Computed values

zeta-V2O5 (C2/m) by r2SCAN+rVV10 -> bulk elastic modulus 70 GPa; vs experiment: V2O5 (Pmmn): bulk modulus = 50 GPa
Al₆Na₈HSi₆O₂₆F(101) surface (#1) by r2SCAN meta-GGA -> surface formation energy 1.13 J m-2
Co₄La₃Si₂B₂Br (#38) by DFT (PBEsol) -> bulk elastic modulus 89 GPa
Zn₃Mg₇Li₂O₁₁ (#123) by r2SCAN meta-GGA -> volume per atom 9.7 Å³ per atom
Os₃Zr₃SiP₂(20-21) surface (#189) by r2SCAN meta-GGA -> surface formation energy 2.12 J m-2
Nb₃ZrN₅ (#8) by r2SCAN meta-GGA -> mean surface energy of the equilibrium morphology 1.42 J m-2, Wulff area fraction of the main facet family 34 %, particle flatness (Wulff model) 1.03, elongation of the Wulff shape 1.04, equilibrium morphology sphericity 0.84, formation energy ΔE_f for a 5 nm crystallite -1.213 eV/atom
Sc₂TeS₂ (#71) by HSE06 hybrid DFT -> calculated energy gap 1.61 eV
CdGe₂O₅ (#15) by r2SCAN meta-GGA -> density 6.20 g/cc, atomisation energy per atom 4.58 eV/atom
Ag₃NaGe₄Si₃S₁₂ (#161) by r2SCAN+rVV10 -> ΔH_f -0.53 eV/atom
TcIn₂₂Sc₈MgS₄₈ (#146) by r2SCAN meta-GGA -> elastic shear modulus 30 GPa, modulus of elasticity in tension 80 GPa
GaPt₆La₂(001) surface (#12) by RPBE -> ΔE_H (RPBE) -0.04 eV, E_ads of CH₃ (RPBE) 1.30 eV, ΔE_H* − ΔE_CH₃* from RPBE -1.34 eV
Fe₄ZrSi₂ (#58) by r2SCAN meta-GGA (remark: the magnetic order is undecided) -> net spin moment 1.33 μB per atom